First-principles data

copper (111) (clean starting surface, added oxygen coverage 6.1 nm⁻²), recoil ejection of Cu from the surface, kick along the outward normal to Cu, 9 Cu-Cu and 1 Cu-O bonds to the surface, 1.13 Å below the highest atom, 0.66 nm² cell at 0 K, one trajectory at 7.139 eV recoil / r2SCAN molecular dynamics / restoring force on the copper atom at t = 12.89 fs 1.74 eV/Å / restoring force on the copper atom at t = 23.27 fs 0.97 eV/Å / restoring force on the copper atom at t = 36.31 fs 1.33 eV/Å / restoring force on the copper atom at t = 47.91 fs 1.68 eV/Å / restoring force on the copper atom at t = 63.17 fs 1.64 eV/Å / restoring force on the copper atom at t = 80.34 fs 1.81 eV/Å
gas-phase protolysis SiH(N(CH3)2)3 + CH3OH → SiH(N(CH3)2)2(OCH3) + HN(CH3)2 / transition-state theory with Eckart tunneling on ωB97M-V//ωB97X-D3(BJ) (remark: this method missed its lab check on rates) / log10 of the high-pressure-limit rate constant (cm³ molecule⁻¹ s⁻¹) at 100 °C -23.8 / log10 of the high-pressure-limit rate constant (cm³ molecule⁻¹ s⁻¹) at 200 °C -22.0 / log10 of the high-pressure-limit rate constant (cm³ molecule⁻¹ s⁻¹) at 300 °C -20.8 / log10 of the high-pressure-limit rate constant (cm³ molecule⁻¹ s⁻¹) at 400 °C -19.9